Calculated properties

## HfZrCN (R3m)
r²SCAN+SOC results
volume: 12.3 Å³ per atom

## NaNbN2 (R-3m)
PET-OMAD-S (machine-learned potential) results
volume: 11.8 Å³ per atom

## Sc3Cd3P3SeS2 (Cm)
r²SCAN results
volume: 26.1 Å³ per atom

## Pd2AsTe (P-6m2)
GGA-PBEsol results
volume: 19.1 Å³ per atom